Task: estimate the LDA (VWN) result for the (100) surface of tetragonal YHfSb (yttrium hafnium antimonide) (P4/nmm, tetragonal) (film thickness 8.5 Å) (remark: doubtful: it includes the strain energy of another functional's geometry).
Answer: surface energy σ 1.65 J/m2